Calculated properties

* Ti3Cu2O in P4132: r²SCAN (remark: the magnetic order is undecided) maximum on-site magnetic moment 0.43 μ_B, magnetization 0.00 T, spin polarization ratio at the Fermi energy (absolute value) 0.00 %, ferromagnetic stabilization energy relative to the lowest competing magnetic order -4 meV per magnetic atom